Formula  Symmetry  Theory  Remark  Formation energy [eV per atom]
monoclinic N2NbPTa2  No. 6  r²SCAN  doubtful: it includes the strain energy of another functional's geometry  -0.98